Calculated properties

Interstitial Mn in NbC in Fm-3m was studied in PBEsol on r²SCAN geometries (remark: not checked against measurements; the ideal crystal is unstable in this method), where its heat of solution of Mn from bulk manganese equals 4.84 eV.
The H<sub>i</sub>–Mg<sub>Hf</sub> pair in ordered Hf<sub>0.5</sub>Zr<sub>0.5</sub>O<sub>2</sub> in Pc (polar orthorhombic phase, Hf and Zr in alternate (001) planes, charge 0, spin 1/2, about C1 symmetry, nucleus: O with 1 Hf at 2.00 Å, 1 Zr at 2.10 Å and 1 Mg at 2.13 Å, 2.65 Å from the atom with the most spin) was studied in DFT-HSE06 (remark: this charge is never the stable one), where its smallest-magnitude principal value of the ¹⁷O hyperfine tensor equals -0.82 MHz, its principal component of A(¹⁷O) with the second-largest magnitude equals -1.07 MHz, its ¹⁷O principal hyperfine coupling constant (largest in magnitude) equals -24.0 MHz and its core spin-polarisation contribution to A<sub>iso</sub>(¹⁷O) equals 6.28 MHz.
Within DFT-r2SCAN, the V<sub>Cu</sub>–Mg<sub>Cu</sub> pair in cuprite Cu<sub>2</sub>O (in its lowest form at each charge) (remark: not checked against measurements) is found to have a P<sub>min</sub> (q = 0), lowest principal value of the elastic dipole tensor P<sub>ij</sub> (P > 0 for expansion) of -19.1 eV, a median of the three elastic dipole tensor eigenvalues for the defect with charge 0 (positive when the crystal tends to expand) of -14.7 eV and a largest principal value of the elastic dipole tensor in charge state 0 (positive for lattice expansion) of -13.6 eV.
The reaction PH3(g) → PH2* + H* (dissociative adsorption) at the two atoms of one dimer (bare As and bare As) on clean InAs(001)(2×4)-β2 (the dimer is a top one, 2.96 nm² cell) was studied in r²SCAN+rVV10 (remark: not checked against measurements), where its adsorption energy prior to reaction, negative for binding equals -0.65 eV and its reaction energy ΔE, separated reactants → product equals 0.08 eV.
Within BEEF-vdW on rescaled rev-vdW-DF2 geometries, subsurface F_i at the Ni-terminated δ-Ni<sub>2</sub>Si(100) surface (axes b < a < c, 1.9 F atoms/nm², most stable site 2.15 to 4.3 Å deep) (remark: the same calculation in rev-vdW-DF2 missed its lab check on pure metals; the clean slab may be magnetic; metastable, as a structure with a displaced host atom lies lower) is found to have a reaction energy for HF(g) → F(absorbed) + ½ H<sub>2</sub>(g) (negative if exothermic) of 3.46 eV.
One N2 molecule in MgSiO<sub>3</sub> in non-crystalline form (at one cell's lowest site, centred 2.3 Å from the nearest atom of the undisturbed glass, closest contact N to Mg 2.39 Å, at rest) was studied in r²SCAN+rVV10 (remark: a learned potential made the glass; bonds of the glass change), where its rigid-host harmonic ω<sub>max</sub> of the guest equals 2480 cm-1, its harmonic vibrational frequency of the guest's 2nd highest mode with the glass atoms frozen equals 290 cm-1, its rigid-host harmonic frequency ω of guest mode 3 (in descending order of frequency) equals 230 cm-1, its 4th largest harmonic wavenumber of the guest species with the host immobilized equals 190 cm-1, its 5th largest harmonic wavenumber of the guest species with the host immobilized equals 180 cm-1 and its 6th largest harmonic wavenumber of the guest species with the host immobilized equals 120 cm-1.
Within r²SCAN+rVV10, rutile TiO2 with 3 B for Ti and 1 interstitial B in 12 formula units (lowest arrangement found, stress-free, space group P1, the ideal rutile cell's axes a ≤ b) (remark: not checked against measurements; the rutile cell is partly reconstructed; the rutile cell can't hold a distortion that may lower it; undoped rutile TiO2 comes out much too soft; includes local shifts around the defects) is found to have a mean polar off-centring of titanium along the a axis of 0.016 Å, a polar displacement parallel to b averaged over titanium sites of 0.001 Å and an average polar displacement of Ti along c of 0.030 Å.
Zn_Al defect near the interface between amorphous Al<sub>2</sub>O<sub>3</sub> and the amorphous InGa<sub>3</sub>Zn<sub>2</sub>O<sub>8</sub> beneath it (0.2 Å into the amorphous InGa3Zn2O8 from interface 1, at a site bonded to 5 O, Fermi level at the VBM of amorphous InGa3Zn2O8, against hcp Zn and fcc Al) was studied in DFT-r2SCAN (remark: one site in one model; not checked against measurements), where its E<sub>form</sub>(q = 0) equals 6.14 eV and its E<sub>form</sub>(q = -1) equals 6.31 eV.
a bilayer of WSiGeN4 (N-Si-N-W-N-Ge-N from the bottom) on MoSi2N4 midway between AbBcBbA BcCaCcB and AbBcBbA CaAbAaC stacking (sites lettered from the bottom, anions in capitals, strained to a common lattice) was studied in r²SCAN+rVV10 (remark: not checked against measurements), where its total energy relative to AbBcBbA BcCaCcB stacking equals 13.42 meV per unit cell, its interlayer separation measured between the facing planes of atoms equals 3.071 Å and its electrostatic potential offset between vacuum plateaus (top minus bottom) equals -556.8 mV.
Within CCSD(T)//ωB97X-D3(BJ), the gas-phase conversion of RuCl₄ to Ru(OOH)Cl₃ via protonolysis by H₂O₂ with release of HCl (remark: the same calculation in ωB97M-V missed its lab check on transition metals' reaction enthalpies; a ground state's spin is unsure) is found to have a ΔH of reaction at 298 K of -9.3 kJ/mol.
a single O vacancy in the near-interface region of an amorphous SiO<sub>2</sub>/(010)-oriented β-Ga<sub>2</sub>O<sub>3</sub> structure (0.4 Å into the amorphous SiO2 from interface 1, at a site bonded to 2 Ga + 1 Si) was studied in HISS (remark: one site in one model; shallow levels aren't counted), where its stable defect charge with Fermi energy at the valence band top of β-Ga<sub>2</sub>O<sub>3</sub> equals 2 e and its stable charge with the Fermi level at the CBM of β-Ga<sub>2</sub>O<sub>3</sub> equals 0.00 e.
Within r²SCAN+rVV10, a surface Hf atom (bonded to 6 O; 2.1 Å below the adsorbate-free surface's top heavy atom) beside reacted Ta(NtBu)(NEt2)3 (turned into C16H40N4Ta (with H from the slab, on O)) on hydroxylated monoclinic HfO<sub>2</sub>(-111) surface (2.3 terminal OH/nm², 2.3 bridging OH/nm²) (coverage 0.57 per nm²) (remark: other products may be lower) is found to have a shortest Hf–O bond length of 2.03 Å and a longest Hf-O bond distance of 2.15 Å.
BaF2 in Fm-3m (fluorite-type structure, in shear on (111) along [11-2], other stresses relaxed) was studied in DFT-PBEsol, where its true stress in shear at 21% strain equals 5.41 GPa and its true stress in shear at 24.5% strain equals 6.32 GPa.
Within DFT-r2SCAN, Ru at the Σ9 symmetric tilt grain boundary with [1-10] tilt axis and (221) habit plane in fcc Rh (substituting for Rh 1.7 Å from the boundary plane, one solute atom per 0.87 nm²) (remark: this method missed its lab check) is found to have an impurity segregation energy with respect to the substitutional position in bulk Rh (negative = attractive) of 0.10 eV.
Pt<sub>Si</sub> in 3C-CSi (3C polytype, charge +1, spin 1/2, about C1 symmetry, nucleus: Si with 4 C at 1.88 Å, 3.15 Å from the atom with the most spin) was studied in r²SCAN on HSE06 geometries, where its spin density integrated over the atom's Voronoi cell equals 0.017 electrons.
Within DFT-HSE06, Au<sub>Sc</sub> in cubic O<sub>3</sub>Sc<sub>2</sub> in Ia-3 (on the 24d site with 6 O neighbours at a mean 2.12 Å) (remark: the carriers may be the host's own; a charge may not be stable) is found to have a highest stable charge state of 2 e.
SiGe (F-43m) with Cd on 1.56% of the Ge sites (3.7×10²⁰ cm⁻³) (ordered alloy, periodic array of neutral dopants, at the undoped r2SCAN lattice, no spin-orbit coupling) was studied in TASK on r²SCAN geometries (remark: not checked against measurements; its carriers are neither clearly free nor bound; the valence band edge is ill-defined), where its calculated mean energy of the in-gap dopant band (majority spin, VBM = 0) equals 0.10 eV, its calculated minimum energy E<sub>min</sub> of the impurity-derived majority-spin gap states (vs. VBM) equals 0.00 eV, its calculated highest energy of the dopant-induced gap band in the majority spin channel with respect to the VBM equals 0.27 eV, its in-gap impurity band filling (majority spin) equals 43 %, its Cd-projected weight of the in-gap impurity band (majority spin) equals 13 % and its proportion of the impurity-induced majority-spin gap states on the cadmium atom's nearest neighbours equals 20 %.
the reaction Ru(acac)3* + O* → Ru(CH3C(O)CHC(CH2)O)(acac)2* + OH* on Ru(10-15) precovered with 5.9 O per nm² (1.69 nm² cell, acac: acetylacetonate) was studied in rev-vdW-DF2 (remark: this method missed its lab check on clean surfaces' barriers; the layer rearranges into a higher form than its reference, and a lower one may exist; the search may have missed a lower arrangement of the layer), where its activation energy relative to the separately adsorbed reactants equals 1.06 eV.
Zn2SnO4 (P4122) with Zr on 6.25% of the Sn sites (7.7×10²⁰ cm⁻³) (periodic array of neutral dopants, at the undoped r2SCAN lattice, site symmetry 2) was studied in DFT-r2SCAN (remark: not checked against measurements), where its avg. NN bond length at the Zr atom equals 2.109 Å, its minimum nearest-neighbour distance of Zr equals 2.023 Å, its longest bond distance from Zr to its first coordination shell equals 2.198 Å, its off-centre displacement of zirconium equals 0.09 Å and its mean NN distance d<sub>NN</sub> of the replaced atom (undoped host) equals 2.076 Å.
Within DD-PBE0 on HSE06 geometries, the Cl<sub>O</sub>–C<sub>O</sub> pair in α-Al<sub>2</sub>O<sub>3</sub> (charge 0, spin 1/2, about C1 symmetry) is found to have a total spin population on the Al atoms of 0.10 electrons, a total spin population on the C atoms of 0.74 electrons, a total spin population on the Cl atoms of 0.06 electrons and a total spin population on the O atoms of 0.11 electrons.
Within DD-RSH-CAM, Ca<sub>Al</sub> in ordered AlSb<sub>0.125</sub>As<sub>0.875</sub> in F-43m (an ordered alloy, on the 16e site with 4 As neighbours at a mean 2.48 Å) (remark: may be too deep; this method missed its lab check) is found to have an ε(−1/0) − E<sub>v</sub> of 0.21 eV and an E<sub>c</sub> − ε(−1/0) of 1.57 eV.
The Ti<sub>In</sub>–C<sub>O</sub> pair in cubic In<sub>2</sub>O<sub>3</sub> (in its lowest form at each charge) was studied in DFT-r2SCAN (remark: the supercell may bias an open shell's anisotropy; not checked against measurements), where its minimum eigenvalue of the elastic dipole tensor P(q = +2), electron chemical potential at the VBM (positive for a defect that expands the host) equals -2.8 eV, its middle eigenvalue of the elastic dipole tensor, charge state +2, E<sub>F</sub> at the valence band maximum (positive for lattice expansion) equals -0.5 eV and its largest principal value of the elastic dipole tensor in charge state +2 with the Fermi level at the VBM (positive for lattice expansion) equals 5.0 eV.
Within PBEsol (partly with r²SCAN force constants) + T-matrix and Boltzmann transport, W<sub>In</sub> in GaInO<sub>4</sub>Zn in R3m (ordered model, charge +2, 1 unpaired electron, no free-carrier scattering, 1e20 defects/cm³, averaged over directions) (remark: the same calculation in r2SCAN missed its lab check on dopants that give free carriers; leaves out scattering by the defect's spin or reorientation; the change in the bonds probably reaches beyond the atoms calculated; the real, disordered material conducts heat much less well; sensitive to a small gap between the defect's levels) is found to have a LTC at 300 K with the defect modelled solely by its mass difference ΔM of 21.1 W/m-K.
Within ωB97M-V/SMD//B3LYP-D4, the transition state in the aqueous oxidation of the Ge-Ge bond of Ge(GeH3)2(OH)-GeH3 (a cluster model of germanium) by H2SO5 (3 further explicit waters, etchant at 1 mol/L, its parts already together, one-step oxidation; at this point: 2 Ge-O bonds form, Ge-Ge breaks, O-O breaks and H transfer) (remark: probably too high, as this functional overestimates saddles with a long O-O bond) is found to have a Wiberg bond index of the Ge–Ge bond to the leaving group of 0.73, an IAO atomic charge at the Ge centre of 0.47 e, a leaving Ge atom charge (IAO) of 0.38 e and a Ge-O WBO (bond being formed) of 0.23.
O<sub>2</sub>Ti in P4<sub>2</sub>/mnm (rutile-type structure, in shear on (110) along [001], other stresses relaxed) was studied in DFT-r2SCAN (remark: past the first instability in r2SCAN), where its interatomic distance of the most elongated Ti-O neighbor pair at 24.5% applied shear strain equals 2.153 Å, its interatomic distance of the most elongated Ti-O neighbor pair at 26.2% applied shear strain equals 2.188 Å and its interatomic distance of the most elongated Ti-O neighbor pair at 28% applied shear strain equals 2.228 Å.
Within PBEsol ΔSCF on r²SCAN+rVV10 geometries, a Zr atom (bonded to 3 N and 5 C) of intact adsorbed ZrCp(NMe2)3 on bare Ge(100), with buckled dimers (p(2×2)) (coverage 0.78 per nm²) (remark: its lab check passed, but had no case like this; its calibration, in a metal, may not carry over; less sure, as electrons probably drifted into a level that the hole pulls down; less sure for a transition metal in a compound) is found to have a Zr 3d5/2 binding energy (referenced to the vacuum level of the adsorbate-free surface, calibrated to one measured line) of 186.35 eV.
Nb on Zr's site next to interstitial H in monoclinic ZrO2 in P21/c (in its lowest form at each charge) was studied in DFT-r2SCAN (remark: not checked against measurements), where its P<sub>min</sub> (q = 0), lowest principal value of the elastic dipole tensor P<sub>ij</sub> (P > 0 for expansion) equals -4.8 eV, its median of the three elastic dipole tensor eigenvalues for the defect with charge 0 (positive when the crystal tends to expand) equals -1.9 eV and its largest principal value of the elastic dipole tensor in charge state 0 (positive for lattice expansion) equals -0.7 eV.
Within transition-state theory on RPBE//r²SCAN+rVV10, the etch step (*CH2)(*O)2SiF + HF(g) + NH3(g) → (*O)2SiF2 + *CH3 + NH3(g) (HF breaking the Si-C back bond, with NH3 as the proton's relay; CH2 in place of one of the site's O neighbours) on hydroxylated (101) surface of α-cristobalite SiO<sub>2</sub> with 4.9 single silanol groups nm⁻² (1.63 nm² cell) (remark: r2SCAN+rVV10 missed its lab check on barriers) is found to have a log10 k (k in s⁻¹) at 25 °C, starting from the adsorbed state of -30.9, a log10 k (k in s⁻¹) at 250 °C, starting from the adsorbed state of -12.4 and a log10 k (k in s⁻¹) at 600 °C, starting from the adsorbed state of -2.6.
Within rev-vdW-DF2, an ordered monolayer of the carboxylic acid C12H24O2 (R-COOH → RCOO* + ½ H2, R = undecyl) on bare Ag(111) substrate (5.56 molecules per nm², 2 per cell) (remark: not checked against measurements) is found to have a grafting energy per molecule from the vapour onto the ungrafted surface (favourable when negative) of -1.12 eV, a ΔE<sub>rxn</sub> per unit area (vs uncoated surface + gas, negative if exothermic) of -6.2 eV/nm² and a φ (uncoated substrate) of 4.77 eV.
The Be<sub>i</sub>–Mn<sub>Ga</sub> pair in GaN (in its lowest form at each charge) was studied in DFT-r2SCAN (remark: not checked against measurements), where its charge-state +1 relaxation volume, Fermi level pinned to the valence band edge equals 8.9 Å^3, its relaxation volume (charge state +1, electron reservoir at the CBM) equals 14.6 Å^3, its slope of defect formation energy vs. (001) biaxial tensile strain, charge state +1, Fermi level at VBM equals -125 meV/%, its rate of change of the formation energy with uniaxial-stress tensile strain along [100], q = +1, Fermi energy at the valence band edge, lowest value over orientations equals -49 meV/% and its max. dE_f/dε over orientations (uniaxial stress ∥ [100], tensile ε > 0, q = +1, E<sub>F</sub> = E<sub>VBM</sub>) equals -28 meV/%.
An In atom (bonded to 6 O; 3.70 Å from the defect) at an O vacancy with one H 6.0 Å away (charge -1; as H on metal; the missing O was bonded to 1 In and 2 Ga; the metals nearest to the vacant site are In at 2.0 Å, Zn at 2.3 Å, Ga at 2.5 Å, Ga at 3.0 Å and In at 3.1 Å) in amorphous In-Ga-Zn oxide (In:Ga:Zn = 2:3:1) was studied in DFT-r2SCAN (remark: such values missed their lab check, which had only other elements; a learned potential made the glass; it may ionize in a larger cell; metals trap two of the electrons, and in HSE06 such forms are almost never as stable as charge +1), where its ¹¹⁵In nuclear quadrupole coupling constant (C_Q) equals 153 MHz and its η (EFG) equals 0.44.
a wurtzite ZnO(0001) capacitor with shorted NiAl(110) electrodes (8 cation planes thick, CsCl-type NiAl strained to fit the film, abrupt single-domain model, planes counted from the interface that the polarization points away from) was studied in r²SCAN+rVV10 (remark: not checked against measurements), where its local density of states at the Fermi energy in cation plane 7 equals 0.0064 per eV per cation and its local density of states at the Fermi energy in cation plane 8 equals 0.037 per eV per cation.